The reaction Ru(acac)2(CO)2 → RuC12H14O6* (in which its C bonds to the surface's O; Ru(acac)2(CO)2 = bis(acetylacetonato)dicarbonylruthenium) on amorphous TiO2 film surface with an areal OH density of 4.1/nm² (at a gas pressure of 10 Pa, in a 1.46 nm² simulation cell) was studied in transition-state theory on ωB97M-V//r2SCAN+rVV10 (remark: r2SCAN+rVV10 missed its lab check on sticking probabilities; a lower, reacted state exists; one patch of a glass that a learned potential made; the product can fall back, so it assumes a further step that takes 1 s; with estimated vibrations), where its log10 of the net turnover frequency in s⁻¹ at 150 °C, neglecting competing reactions equals -12.9, its log10 of the net turnover frequency in s⁻¹ at 250 °C, neglecting competing reactions equals -13.7, its log10 of the net turnover frequency in s⁻¹ at 350 °C, neglecting competing reactions equals -14.3 and its log10 of the net turnover frequency in s⁻¹ at 450 °C, neglecting competing reactions equals -14.7. The reaction Hf(MeCp)2Me2 → C14H19Hf* + H* (by C-H scission, with the H going to the surface's N; Hf(MeCp)2Me2 = dimethylbis(methylcyclopentadienyl)hafnium) on TiN (100), bare (at a gas pressure of 10 Pa, in a 1.78 nm² simulation cell) was studied in transition-state theory on optB88-vdW//r2SCAN+rVV10 (remark: r2SCAN+rVV10 missed its lab check on sticking probabilities; the product can fall back, so it assumes a further step that takes 1 s; with estimated vibrations), where its log10 of the net turnover frequency in s⁻¹ at 150 °C, neglecting competing reactions equals -13.9, its log10 of the net turnover frequency in s⁻¹ at 250 °C, neglecting competing reactions equals -14.2, its log10 of the net turnover frequency in s⁻¹ at 350 °C, neglecting competing reactions equals -14.4 and its log10 of the net turnover frequency in s⁻¹ at 450 °C, neglecting competing reactions equals -14.5. Within transition-state theory on rev-vdW-DF2//r2SCAN+rVV10, the reaction [C12H28NSi]* + HfCl4 → Cl* + [C12H28NSi]HfCl3* at a full inhibitor layer of (dimethylamino)dimethyl(octyl)silane (bound by SiMe2(nOct)(NMe2) → SiC12H28N* + ½ H2; 1.9 per nm²), less one molecule per cell, on bare (0001) face of ruthenium (at a gas pressure of 10 Pa, in a 1.57 nm² simulation cell) (remark: not checked against measurements; from a constrained structure, not a true saddle; the product can fall back, so it assumes a further step that takes 1 s; the reference layer relaxed to a lower form; with estimated vibrations) is found to have a log10 of the net turnover frequency in s⁻¹ at 150 °C, neglecting competing reactions of -10.1, a log10 of the net turnover frequency in s⁻¹ at 250 °C, neglecting competing reactions of -10.7 and a log10 of the net turnover frequency in s⁻¹ at 350 °C, neglecting competing reactions of -11.0. Within transition-state theory on r2SCAN+rVV10, the reaction O-H* + Hf(NMe2)4 → O-Hf(NMe2)3* + HNMe2 (Hf(NMe2)4 = tetrakis(dimethylamido)hafnium) at a full inhibitor layer of octylphosphonic acid (bound by OctPO3H2 + OH* → PC8H18O3* + H2O; 4.1 per nm²), less one molecule per cell, on amorphous SiO2 with 4.1 OH per nm² (1.45 nm² cell, gas at 10 Pa) (remark: not checked against measurements; an unconfirmed saddle; one patch of a glass that a learned potential made; the reference layer relaxed to a lower form; the separated products may be too high; the slab has a lower form; with estimated vibrations) is found to have a log10 of the net turnover frequency in s⁻¹ at 150 °C, neglecting competing reactions of -7.2, a log10 of the net turnover frequency in s⁻¹ at 250 °C, neglecting competing reactions of -6.4 and a log10 of the net turnover frequency in s⁻¹ at 350 °C, neglecting competing reactions of -5.8. The reaction [C4H10O3P]H* + MoF6 → [C4H10O3P]MoF5* + HF at a full inhibitor layer of butylphosphonic acid (bound by BuPO3H2 → PC4H10O3* + ½ H2; 5.4 per nm²) on bare (110) face of tungsten (at a gas pressure of 10 Pa, in a 1.48 nm² simulation cell) was studied in transition-state theory on optB88-vdW//r2SCAN+rVV10 (remark: not checked against measurements; an unconfirmed saddle; each molecule is taken to wait as the bound ion; its electronic state is in doubt; the adsorbed precursor is ionized, so this holds only at about one per cell; the separated products may be too high; with estimated vibrations), where its log10 of the net turnover frequency in s⁻¹ at 250 °C, neglecting competing reactions equals 1.5, its log10 of the net turnover frequency in s⁻¹ at 400 °C, neglecting competing reactions equals 3.7 and its log10 of the net turnover frequency in s⁻¹ at 550 °C, neglecting competing reactions equals 4.1. The reaction O-H* + InMe3 → O-InMe2* + CH4 (InMe3 = trimethylindium) at a full inhibitor layer of butanethiol (bound by BuSH + OH* → C4H9S* + H2O; 3.3 per nm²) on amorphous HfO2 film surface with an areal OH density of 6.7/nm² (at a gas pressure of 10 Pa, in a 1.19 nm² simulation cell) was studied in transition-state theory on r2SCAN+rVV10 (remark: not checked against measurements; one patch of a glass that a learned potential made; with estimated vibrations), where its log10 of the net turnover frequency in s⁻¹ at 150 °C, neglecting competing reactions equals 2.0, its log10 of the net turnover frequency in s⁻¹ at 250 °C, neglecting competing reactions equals 1.2 and its log10 of the net turnover frequency in s⁻¹ at 350 °C, neglecting competing reactions equals 0.7. Within transition-state theory on rev-vdW-DF2//r2SCAN+rVV10, the reaction [C6H6N]* + Ru(tmm)(CO)3 → [C6H6N]Ru(tmm)(CO)2* + CO (Ru(tmm)(CO)3 = tricarbonyl(trimethylenemethane)ruthenium) at a full inhibitor layer of aniline (bound by aniline → C6H6N* + H*; 2.7 per nm²), less one molecule per cell, on bare amorphous Al2O3 (1.11 nm² cell, gas at 10 Pa) (remark: not checked against measurements; from a constrained structure, not a true saddle; one patch of a glass that a learned potential made; with estimated vibrations) is found to have a log10 of the net turnover frequency in s⁻¹ at 150 °C, neglecting competing reactions of -21.7, a log10 of the net turnover frequency in s⁻¹ at 250 °C, neglecting competing reactions of -17.5 and a log10 of the net turnover frequency in s⁻¹ at 350 °C, neglecting competing reactions of -14.6. Within transition-state theory on r2SCAN+rVV10, the reaction [C2H3O2]* + CoCp2 → C5H5* + [C2H3O2]Co(C5H5)* (CoCp2 = bis(cyclopentadienyl)cobalt) at a full inhibitor layer of acetic acid (bound by AcOH → C2H3O2* + ½ H2; 6.8 per nm²), less one molecule per cell, on bare (0001) face of cobalt (at a gas pressure of 10 Pa, in a 1.47 nm² simulation cell) (remark: not checked against measurements; an unconfirmed saddle; its electronic state is in doubt; the product can fall back, so it assumes a further step that takes 1 s; with estimated vibrations) is found to have a log10 of the net turnover frequency in s⁻¹ at 150 °C, neglecting competing reactions of -16.0, a log10 of the net turnover frequency in s⁻¹ at 250 °C, neglecting competing reactions of -15.5 and a log10 of the net turnover frequency in s⁻¹ at 350 °C, neglecting competing reactions of -15.1. The reaction Ru(dmpd)2 → C14H21Ru* + H* (by C-H scission; Ru(dmpd)2 = bis(2,4-dimethylpentadienyl)ruthenium) on bare (111) face of copper (at a gas pressure of 10 Pa, in a 1.48 nm² simulation cell) was studied in transition-state theory on optB88-vdW//r2SCAN+rVV10 (remark: r2SCAN+rVV10 missed its lab check on sticking probabilities; assumes that the H is carried off), where its log10 of the net turnover frequency in s⁻¹ at 150 °C, neglecting competing reactions equals -3.7, its log10 of the net turnover frequency in s⁻¹ at 250 °C, neglecting competing reactions equals -3.1, its log10 of the net turnover frequency in s⁻¹ at 350 °C, neglecting competing reactions equals -2.7 and its log10 of the net turnover frequency in s⁻¹ at 450 °C, neglecting competing reactions equals -2.4. Within transition-state theory on rev-vdW-DF2//r2SCAN+rVV10, the reaction [C4H9S]* + HfCl4 → Cl* + [C4H9S]HfCl3 at a full inhibitor layer of butanethiol (bound by BuSH → C4H9S* + ½ H2; 5.0 per nm²) on Mo(110), with half a layer of O in threefold hollows (2×1) (1.82 nm² cell, gas at 10 Pa) (remark: not checked against measurements; from a constrained structure, not a true saddle; the products lie above the transition state; the top may be a constrained point on the way into the layer; with estimated vibrations) is found to have a log10 of the net turnover frequency in s⁻¹ at 150 °C, neglecting competing reactions of -13.6, a log10 of the net turnover frequency in s⁻¹ at 250 °C, neglecting competing reactions of -11.0 and a log10 of the net turnover frequency in s⁻¹ at 350 °C, neglecting competing reactions of -9.2. The reaction N-H* + RuCp2 → N-Ru(C5H5)* + CpH (RuCp2 = bis(cyclopentadienyl)ruthenium) on β-Si3N4(0001) with 6.0 Si-H and 6.0 NH per nm² (1.50 nm² cell, gas at 10 Pa) was studied in transition-state theory on rev-vdW-DF2//r2SCAN+rVV10 (remark: this method missed its lab check on sticking probabilities; other bonds change too; with estimated vibrations), where its log10 of the net turnover frequency in s⁻¹ at 150 °C, neglecting competing reactions equals -28.9, its log10 of the net turnover frequency in s⁻¹ at 250 °C, neglecting competing reactions equals -23.4, its log10 of the net turnover frequency in s⁻¹ at 350 °C, neglecting competing reactions equals -19.6 and its log10 of the net turnover frequency in s⁻¹ at 450 °C, neglecting competing reactions equals -16.9. Within transition-state theory on r2SCAN+rVV10, the reaction Si-H* + Ru(acac)2(CO)2 → Si-Ru(acac)(CO)2* + Hacac (Ru(acac)2(CO)2 = bis(acetylacetonato)dicarbonylruthenium) on Si(100) (2×1) reconstructed surface with every dimer atom capped by one H (at a gas pressure of 10 Pa, in a 2.36 nm² simulation cell) (remark: this method missed its lab check on sticking probabilities; the saddle may be that of another motion) is found to have a log10 of the net turnover frequency in s⁻¹ at 150 °C, neglecting competing reactions of -13.8, a log10 of the net turnover frequency in s⁻¹ at 250 °C, neglecting competing reactions of -11.6, a log10 of the net turnover frequency in s⁻¹ at 350 °C, neglecting competing reactions of -10.0 and a log10 of the net turnover frequency in s⁻¹ at 450 °C, neglecting competing reactions of -8.9.